Calculated properties

formula  case  method  remark  E_seg vs. mid-film position (negative = favourable) [eV per Gd]
slab model of the orthorhombic Pca21 HfO2 (010) surface (free-standing, 6 cation layers)  polar axis c, 2×1 cell, bare, doped with 2 Gd for Hf and 1 O vacancy per 53 Å² cell, dopants in the outermost cation layer at the face with the higher vacuum level before doping  one-shot HSE06 on r2SCAN+rVV10 orbitals and geometries  the same calculation in r2SCAN+rVV10 missed its lab check; includes the doped film's leaving its phase with the dopants in the middle  0.283